DFT results

Within DFT-LDA, Ca4PI5 [C2/m] is found to have an enthalpy of formation of -1.9 eV/atom. Within GGA-PBEsol, ordered Mg0.75Cd0.25S [Cmmm] is found to have an atomic volume of 18 Å³ per atom. digallium trisulfide (Ga2S3) [Imm2] (+0.5% equibiaxial strain in (001)) was studied in r²SCAN, where its calculated lowest direct bandgap equals 2.072 eV. In experiments on unstrained Ga2S3 (Cc), the band gap is 3.2 eV. beryllium antimonide (Be3Sb2) [P-3m1] was studied in GGA-PBEsol, where its density ρ equals 5.393 g/cm^3, its mean nearest-neighbor separation equals 2.446 Å, its lattice constant a equals 3.820 Å, its cell length c equals 6.594 Å and its average first-shell bond length around the Be site equals 2.541 Å. PdPt5Ag2 [Immm] (uniaxial ε_[001] = +1.6%, ε_⊥ = 0) was studied in rMS-RPBEl, where its mean density of states in a window of roughly ±0.2 eV centred on E_F equals 0.944 states/eV per atom, its total energy per atom referenced to zero strain equals 3.454 meV/atom and its applied uniaxial stress (σ > 0 for tension) equals 4.371 GPa. Within TASK, KCuTe [P-6m2] is found to have a calculated electronic band gap of 1.6 eV. SrBiAsO6 [P312] (+2.4% equibiaxial strain in (0001)) was studied in r2SCAN+D3(BJ), where its total energy per atom referenced to zero strain equals 14.17 meV/atom and its ⟨σ_∥⟩ (tension positive) equals 6.596 GPa. CaAuB [P-6m2] was studied in GGA-PBEsol, where its mean density of states in a window of roughly ±0.2 eV centred on E_F equals 0.616 states/eV per atom, its direction-averaged Drude plasma frequency equals 6.456 eV, its bare in-plane plasma frequency ω_p,ab equals 7.501 eV, its Drude plasma energy ħω_p along the c axis equals 3.537 eV, its ⟨ρλ⟩ (orientational average) equals 9.008 10⁻¹⁶ Ω m² and its ab-plane ρ × λ equals 7.164 10⁻¹⁶ Ω m². Within GGA-PBEsol, MgLa2GaN [P4/mmm] is found to have a second-order elastic constant C33 of 106.3 GPa, a second-order elastic constant C44 of 55.01 GPa, a Poisson's ratio (Voigt–Reuss–Hill average) of 0.243, a polycrystalline longitudinal sound velocity of 4.855 km/s, an aggregate shear-wave velocity V_S of 2.829 km/s and a Θ_D (elastic) of 333.3 K. Within r²SCAN, MnCuZn6 [P4/mmm] (remark: without LO-TO splitting) is found to have a highest-frequency Γ mode without LO–TO splitting of 224 cm-1. Within r²SCAN, ZrAuZn4 [P6/mmm] (+1.6% equibiaxial strain in (11-20)) is found to have a lattice constant a of 4.333 Å, a cell length c of 6.097 Å, a density ρ of 9.339 g/cm^3, a mean nearest-neighbor separation of 2.616 Å, a shortest Zr–neighbor distance in the first coordination shell of 2.917 Å and a maximum first-shell bond length around zirconium of 3.048 Å. Within HSE, Mg3NiO4 [Pm-3m] (+1.5% [110] uniaxial strain) is found to have a highest Γ-point phonon frequency of the simulation cell of 584.5 cm-1, a highest spin moment of any atom of 1.687 Bohr magnetons, a total energy per atom referenced to zero strain of 1.990 meV/atom and an applied uniaxial stress (σ > 0 for tension) of 4.569 GPa. Within r2SCAN+rVV10, Ag2In [C2/c] is found to have an enthalpy of formation of -0.1 eV/atom. Hf2Nb2CN3 [Pmmm] was studied in LAK, where its calculated electronic band gap equals 0.0 eV. AuAsTe4 [C2/m] (external pressure of 4.5 GPa) was studied in GGA-PBEsol, where its atomic volume equals 25 Å³ per atom. Within GGA-PBEsol, YNbGe [P4/nmm] (remark: doubtful: the average over energy may be far from the value at the Fermi level itself, and can even change the other way) is found to have a mean density of states in a window of roughly ±0.2 eV centred on E_F of 1.069 states/eV per atom. Within GW (G0W0@r2SCAN), CdSiF6 [R-3] is found to have a calculated electronic band gap of 9.4 eV. V2Co3 [I4/mmm] was studied in GGA-PBEsol, where its mean density of states in a window of roughly ±0.2 eV centred on E_F equals 0.977 states/eV per atom, its spin polarization near E_F equals -16.76 %, its isotropic shear modulus μ (Hill approximation) equals 87.94 GPa, its isotropic Young's modulus in the Voigt–Reuss–Hill (VRH) scheme equals 234.9 GPa, its second-order elastic constant C11 equals 418.0 GPa and its second-order elastic constant C12 equals 103.9 GPa. Within DFT-LDA, ordered K0.4Li0.6I [C2/m] is found to have a hole effective mass (harmonic mean over directions) of 0.759 m_0, an isotropic shear modulus μ (Hill approximation) of 6.51 GPa, an isotropic Young's modulus in the Voigt–Reuss–Hill (VRH) scheme of 17.49 GPa, a Poisson's ratio (Voigt–Reuss–Hill average) of 0.344 and a polycrystalline longitudinal sound velocity of 2.652 km/s. HfZr2Ti3Nb3Pd3 [Cmm2] was studied in GGA-PBEsol, where its polycrystalline longitudinal sound velocity equals 5.005 km/s, its aggregate shear-wave velocity V_S equals 2.440 km/s and its Θ_D (elastic) equals 315.7 K. Rb3ScAl2Sb3H3 [R3] was studied in GGA-PBEsol, where its electron effective mass m* equals 0.67 m_0. Within HSE, PbHgS2 [Pmc2_1] (cell parameters taken from CdHgS2) is found to have a calculated lowest direct bandgap of 1.482 eV. LiIrTe2 [P-3m1] was studied in PET-OMAD-S (machine-learned potential), where its atomic volume equals 21 Å³ per atom. Pd7Zn [Fm-3m] was studied in GGA-PBEsol, where its compression modulus equals 195 GPa. SrSe3 [Pc] was studied in GGA-PBEsol, where its electron effective mass m* equals 0.14 m_0. Within Stillinger-Weber (force field), Cd3SSeTe [Cm] is found to have an isotropic shear modulus μ (Hill approximation) of 28.68 GPa, an isotropic Young's modulus in the Voigt–Reuss–Hill (VRH) scheme of 72.50 GPa, a Poisson's ratio (Voigt–Reuss–Hill average) of 0.264, a polycrystalline longitudinal sound velocity of 4.006 km/s, an aggregate shear-wave velocity V_S of 2.269 km/s and a Θ_D (elastic) of 245.6 K. Ti2MoAu [Ama2] was studied in vdW-DF-cx, where its calculated electronic band gap equals 0.0 eV. Ag2ZnGeTe4 [I-4] (+3.6% shear strain between [100] and [001]) was studied in PBE0, where its calculated lowest direct bandgap equals 1.407 eV. Within MACE-MPA-0 (machine-learned potential), Ru5Pt3 [Amm2] is found to have an isotropic shear modulus μ (Hill approximation) of 145.5 GPa, an isotropic Young's modulus in the Voigt–Reuss–Hill (VRH) scheme of 377.1 GPa, a Poisson's ratio (Voigt–Reuss–Hill average) of 0.296, a polycrystalline longitudinal sound velocity of 5.634 km/s, an aggregate shear-wave velocity V_S of 3.034 km/s and a Θ_D (elastic) of 415.2 K. Within rev-vdW-DF2, Hf2ZnGa [P4/mmm] (remark: doubtful: it includes the strain energy of another functional's geometry) is found to have an enthalpy of formation of -0.3 eV/atom. NbRuCo2 [P4/mmm] (+1.5% shear strain between [001] and [110]) was studied in HSE, where its lowest zone-center optical phonon frequency (negative if imaginary) equals 178.1 cm-1. Within GGA-PBEsol, Ga5NAs4 [I-4m2] (remark: without LO-TO splitting) is found to have a highest-frequency Γ mode without LO–TO splitting of 413 cm-1.